Computed values

Q: What does r2SCAN ΔSCF on r2SCAN+rVV10 geometries give for a surface Si atom (bonded to H, Si and Ge, and to C of the adsorbate; level with the adsorbate-free surface's top heavy atom) beside intact adsorbed CH2 on H-terminated Si0.5Ge0.5(100)-(2×1) (one H per dimer atom) (adsorption density 0.82 nm⁻²) (remark: one random arrangement of the alloy; partly dissociated, with a bond stretched by over 18%; at best metastable, as a reacted form is lower; a bond of the surface opens)?
A: The initial-state component of the Si 2p3/2 binding energy shift with respect to the substrate line is -0.05 eV and the Si 2p3/2 core-level shift from the substrate line (final-state part only) is 0.48 eV.

Q: What does ωB97M-V/C-PCM//B3LYP-D4 give for Si–H bond cleavage in SiH(OH)2-H by HF2⁻ in aqueous solution (3 added explicit waters, c(etchant) = 1 mol/L, along the associative path) (remark: this method missed its lab check)?
A: The ΔG‡(25 °C, largest rise from reactants or any earlier minimum) is 52.5 kJ/mol and the log10 of the Eyring rate constant per bond (s⁻¹) at 25 °C and 1 M etchant is 3.6.

Task: estimate the PBEsol on HSE06 geometries result for the Ge-C pair (Ge_Si–C_Si) in beta-silicon nitride (charge -1, spin 1/2, about C1 symmetry, nucleus: C with 3 N at 1.43 to 1.45 Å, part of the defect and with the most spin).
Answer: isotropic ¹³C hyperfine coupling constant 106 MHz, ¹³C anisotropic hyperfine parameter b (A∥ = a + 2b) 63.7 MHz and local spin population from Voronoi analysis 0.521 electrons

Q: What does ωB97M-V/C-PCM//B3LYP-D4 give for the aqueous cleavage of the Si-O bond of Si(OH)3-OPO(OH)2 (a cluster model of phosphosilicate glass) by H2F3⁻ (3 further explicit waters, etchant at 1 mol/L, associative path) (remark: this method missed its lab check)?
A: The ΔG(separated reactants → product complex) at 25 °C is -36.4 kJ/mol.

Q: What does r2SCAN give for La,Ta-codoped polar orthorhombic Hf0.5Zr0.5O2 (Pca2₁) with 6.25% La and 6.25% Ta on the cation sites (lattice-matched to the polar phase's (001) plane under +2% biaxial strain, own minimum-energy orientation, cation disorder from a single Hf14Zr14La2Ta2O64 SQS) (remark: not checked against measurements)?
A: The ΔE relative to the polar Pca2_1 film is -10.5 meV per formula unit.

Q: What does ωB97M-V/SMD//B3LYP-D4 with 12 explicit outer waters give for the aqueous equilibrium [Au(C3H4N2)(H2O)]⁺ ⇌ [Au(C3H4N2)(OH)] + H⁺ (ligand, in any protonation state: pyrazole) (remark: this method missed its lab check; the method's mean absolute error on like measurements is 1.6 log units)?
A: The pKa (25 °C) is 6.2 and the ΔrG⦵(25 °C) is 35.1 kJ/mol.

Q: What does HSE06 ΔSCF on r2SCAN+rVV10 geometries give for an O atom (in a molecule with no bond to the surface; bonded to C; accepting 2 H bonds from O) of intact adsorbed acetic acid on α-quartz SiO2(0001) with a geminal silanol density of 9.7 nm⁻² (adsorption density 0.70 nm⁻²) (remark: not checked against measurements)?
A: The O 1s core-electron binding energy shift (ΔCEBE) relative to O bound to C in an isolated AcOH molecule is 0.40 eV.

Task: estimate the r2SCAN+rVV10//rev-vdW-DF2 result for the reaction Rh(MeCp)(chd)* → Rh(cyclo[CH2CHCHCHCHCH])(MeCp)* + H* on Rh(111) precovered with 7.6 CO per nm² (1.57 nm² cell, chd: 1,3-cyclohexadiene) (remark: the same calculation in rev-vdW-DF2 missed its lab check on clean surfaces' barriers; the barrier may be too high, as the path starts above the reactants' lowest state; any barrier to entering the layer is left out; the slab's lower magnetic state isn't used).
Answer: ETS relative to the gas-phase reactant -1.63 eV

Q: What does HSE06 give for O interstitial (O_i) near the interface, o-Hf0.5Zr0.5O2(100) on a-SiO2 (1.2 Å into the amorphous SiO2 from interface 1, bonded to 1 O + 1 Si at charge +2, bonded to 1 Hf + 1 Si at charge -2, Fermi level at the VBM of orthorhombic Hf0.5Zr0.5O2, against O2 molecules) (remark: one site in one model; not converged with the cell's size; not checked against measurements)?
A: The ΔHf (q = -2) is 5.65 eV.

Task: estimate the ωB97M-V/SMD//B3LYP-D4 result for the aqueous cleavage of the Si-O bond of SiF3-OSiH3 (a cluster model of SiO2) by HF (4 further explicit waters, etchant at 1 mol/L, associative path) (remark: this method missed its lab check; the change with temperature is unreliable).
Answer: ΔG‡(80 °C, largest rise from reactants or any earlier minimum) 34.9 kJ/mol and log10 of the Eyring rate constant per bond (s⁻¹) at 80 °C and 1 M etchant 7.7

Task: estimate the r2SCAN+rVV10 result for a wurtzite Al0.67Sc0.33N(0001) film sandwiched between two Pt(111) electrodes under short-circuit boundary conditions (8 cation planes thick, ordered alloy with zigzag chains of the rarer cation, fcc Pt strained to fit the film, abrupt single-domain model, polarized from bottom to top, with one added N atom in the layer of cation plane 6 from the bottom, one per 55 Å², neutral cell) (remark: not checked against measurements).
Answer: nearest-neighbour Sc distance of the extra N after relaxation 2.10 angstrom, distance from the added N to the nearest N (after relaxation) 1.38 Å and nearest-neighbour Al distance of the extra N after relaxation 1.82 angstrom

Q: What does ωB97M-V/SMD//B3LYP-D4 give for the second intermediate in the aqueous cleavage of the Si-Si bond of SiF3-SiF3 (a cluster model of silicon) by HF2⁻ (3 further explicit waters, etchant at 1 mol/L, associative path; at this point: adduct)?
A: The Wiberg bond index (WBI) for the Si-Si bond to the departing group is 0.72, the IAO charge on the central Si atom is 1.71 e and the net atomic charge of the leaving Si from IAO population analysis is 1.42 e.

Q: What does binary-encounter-Bethe (BEB) theory on Hartree-Fock orbitals with an ωB97M-V threshold give for gaseous Cu(acac) (name: (acetylacetonato)copper) (remark: not checked against measurements; its ionization threshold is unsure)?
A: The total ionisation cross section σ_ion for 10 eV electrons is 0.331 Å².

Task: estimate the r2SCAN+rVV10 result for the reaction H2(g) + Cl* → H* + HCl(g) (exchange with a surface group; the molecule's H atom bonds to the surface group's Cl atom, and the rest of the molecule stays on the surface) at a surface Ga atom on otherwise clean GaN(10-10) surface (neighbouring N site occupied by H, cell area 1.32 nm²) (remark: the saddle covers only part of the step).
Answer: zero-point energy correction to the activation energy from the adsorbed state -0.05 eV and ZPE(TS) − ZPE(separated reactants) 0.06 eV

Task: estimate the HSE06 result for Nb on Zr's site next to a vacancy of O in monoclinic ZrO2 [P21/c] (charge -2, spin 1/2, on the O site with 4 Zr at a mean 2.21 Å, about C1 symmetry, nucleus: Zr with 6 O at 2.11 to 2.24 Å, 3.12 Å from the atom with the most spin) (remark: not checked against measurements).
Answer: ⁹¹Zr nuclear quadrupole coupling constant (NQCC) -43.5 MHz and EFG asymmetry (Vxx − Vyy)/Vzz 0.23

Q: What does r2SCAN+rVV10//rev-vdW-DF2 give for the reaction N2H4* → 2 NH2* on Ru(0001) precovered with 1.3 chd per nm² (1.59 nm² cell, chd: 1,3-cyclohexadiene) (remark: the same calculation in rev-vdW-DF2 missed its lab check on clean surfaces' barriers; the search may have missed a lower arrangement of the layer; any barrier to entering the layer is left out)?
A: The ETS relative to the gas-phase reactant is -0.99 eV.